Task: estimate the r2SCAN result for CoPdPt (#164).
Answer: ΔE_f -0.04 eV/atom

Task: estimate the r2SCAN+rVV10 result for NiGaF₇ (#2).
Answer: ΔE_f -2.14 eV/atom

Q: What does r2SCAN give for CeY₅TaN₈ (#71)?
A: The ΔE_f is -1.74 eV/atom.

Task: estimate the r2SCAN result for Ba₁₃Au₁₄As₁₄ (#147).
Answer: ΔE_f -1.02 eV/atom